Calculated properties

ZnScAlTe<sub>4</sub> (I-4, #82) was studied in PBEsol, where its ΔE<sub>f</sub> equals -0.54 eV per atom.
Within r²SCAN, LiFeS2 (I-42d) is found to have a calculated direct gap E<sub>g</sub>,dir of 1.510 eV.
Within BEEF-vdW, In2SiO (I-42d) is found to have a density of states within about 0.2 eV of the Fermi energy of 0.128 states/eV per atom.
TiNi<sub>4</sub>Pt<sub>5</sub> (P4/mmm, #123) was studied in vdW-DF-C09 (remark: doubtful), where its net spin moment equals 0.29 Bohr magnetons per atom.
Within HSE06, SnGe<sub>3</sub>S<sub>2</sub>TeSe (Cm, #8) (under 1 GPa pressure) is found to have a calculated direct gap E<sub>g</sub>,dir of 0.270 eV.
Within PBEsol, InAsSTe<sub>2</sub> (Imm2, #44) (lattice fixed to that of InSbSTe<sub>2</sub>) (remark: doubtful) is found to have a density of states within about 0.2 eV of the Fermi energy of 0.489 states/eV per atom.
RbMgAuTe2 (I-4m2) (on the lattice of RbMgAgTe2) was studied in TM, where its calculated direct gap E<sub>g</sub>,dir equals 1.095 eV.
In<sub>6</sub>AlSb<sub>3</sub>As<sub>4</sub> (R3m, #160) was studied in HSE06 (remark: doubtful), where its density of states within about 0.4 eV of the Fermi energy equals 0.392 states/eV per atom.